Simulation summary

- LaLuO3 (P-3m1): MACE-MPA-0 (machine-learned potential) (remark: without LO-TO splitting) ω$_{max}$(Γ) 522 cm⁻¹
- Cd$_{4}$HfSnO$_{8}$ (P2/m, No. 10): DFT (PBEsol) computed E$_{g}$ (direct) 0.719 eV
- Mo$_{6}$NiSe$_{8}$ (R-3, No. 148): SevenNet-l3i5 (machine-learned potential) enthalpy of formation -0.42 eV per atom
- Sr$_{3}$TiRu$_{2}$O$_{9}$ (Cmmm, No. 65), +1.5% uniaxial strain along [100]: SevenNet-0 (machine-learned potential) E(ε) − E(0) 1.457 meV per atom, σ (uniaxial, tension positive) 2.503 GPa
- SnGeSSe (Pm, No. 6), -1.5% biaxial strain in the (001) plane: rVV10 mean atomic volume 25.1 Å3/atom
- ZrMo2O8, sheet: r2SCAN meta-GGA (remark: doubtful) harmonic mean of the directional hole effective masses 5.854 mₑ
- WMoN2 (P-3m1), +2% biaxial strain in the (11-20) plane, other dimensions held: DFT (PBEsol) N(E) within ~0.2 eV of E$_{F}$ 0.468 states/eV per atom, average v$_{F}$ 7.035 10⁵ m/s, E(ε) − E(0) 21.83 meV per atom, average in-plane normal stress (+ tensile, − compressive) 17.87 GPa
- InBN$_{2}$ (P3m1, No. 156): DFT-LDA m$_{e}$* 0.21 mₑ
- L12 Ni$_{3}$Fe (Pm-3m, No. 221): DFT (PBE) N(E) within ~0.2 eV of E$_{F}$ 0.750 states/eV per atom, average v$_{F}$ 2.978 10⁵ m/s, spin polarisation near the Fermi level -58.42 %, Hill shear modulus 97.87 GPa, isotropic Young's modulus in the Voigt–Reuss–Hill (VRH) scheme 252.2 GPa, elastic modulus C$_{11}$ 281.9 GPa; vs measured: C11 246 GPa (298 K)
- Pb2ZrSnO6 (P4mm), at 7.5 GPa: DFT (PBE) computed electronic band gap 2.43 eV
- NaLiNb$_{2}$O$_{6}$ (R3, No. 146), +1% biaxial strain in the (0001) plane: DFT (PBEsol) a-axis length 5.389 Å, length of lattice vector c 13.72 Å, calculated density 4.501 g/cm^3, mean nearest-neighbor separation 1.962 Å, shortest bond length from Na to its first coordination sphere 2.326 Å, maximum first-shell bond length around sodium 2.521 Å
- Rb$_{2}$Na$_{3}$CrO$_{4}$ (Ibam, No. 72): PBE+U net magnetization 0.30 μB per atom
- ZrWSi (P3m1, No. 156): DFT (PBE) ρ × λ (directional average) 15.43 10⁻¹⁶ Ω m², (ρλ)_ab 12.74 10⁻¹⁶ Ω m², Poisson's ratio (Voigt–Reuss–Hill average) 0.388, polycrystalline longitudinal elastic wave velocity v$_{l}$ 4.615 km/s, polycrystalline shear wave velocity 1.976 km/s, Debye temperature derived from elastic moduli 252.4 K
- InGaN2 (P3m1): PET-OMAD-S (machine-learned potential) mean atomic volume 13.4 Å3/atom
- CaCoCrO$_{4}$ (Pnma, No. 62): PBE+U mean atomic volume 10.1 Å3/atom
- Co$_{2}$GaSn (P4/mmm, No. 123), at 9 GPa: SevenNet-l3i5 (machine-learned potential) (remark: doubtful: it relaxed to a cell whose proportions differ from the given one's by over 8%) mean atomic volume 13.1 Å3/atom
- KGeAsCl$_{2}$ (P-6m2, No. 187): DFT-LDA mean atomic volume 27.0 Å3/atom
- Sc$_{3}$TaO$_{7}$ (C222$_{1}$, No. 20), +2% biaxial strain in the (001) plane, other dimensions held: DFT (PBE) harmonic mean of the directional hole effective masses 1.551 mₑ, E(ε) − E(0) 8.462 meV per atom, average in-plane normal stress (+ tensile, − compressive) 5.794 GPa
- Li2BiSbO6 (R3), +0.8% biaxial strain in the (0001) plane: DFT (PBEsol) (remark: doubtful) harmonic mean of the directional hole effective masses 3.374 mₑ
- L10 TiGa (P4/mmm), +2.4% biaxial strain in the (001) plane: DFT (PBEsol) (remark: without LO-TO splitting) ω$_{max}$(Γ) 267 cm⁻¹
- CoPt2Ni3Si6 (P4mm), +1% biaxial strain in the (001) plane: LDA (VWN) N(E) within ~0.4 eV of E$_{F}$ 0.290 states/eV per atom
- Nb$_{3}$Mo$_{3}$Al$_{2}$ (Pmm2, No. 25), +1.6% uniaxial strain along [100], other dimensions held: r2SCAN meta-GGA N(E) within ~0.2 eV of E$_{F}$ 0.896 states/eV per atom, E(ε) − E(0) 3.790 meV per atom, σ (uniaxial, tension positive) 4.951 GPa
- GaAlO$_{3}$ (R3m, No. 160): DFT-LDA mean atomic volume 9.3 Å3/atom
- ScCdInO$_{4}$ (R3m, No. 160): DFT-LDA elastic modulus C$_{13}$ 106.8 GPa, elastic modulus C$_{33}$ 253.8 GPa, elastic modulus C$_{44}$ 26.68 GPa, Poisson's ratio (Voigt–Reuss–Hill average) 0.390, polycrystalline longitudinal elastic wave velocity v$_{l}$ 5.905 km/s, polycrystalline shear wave velocity 2.507 km/s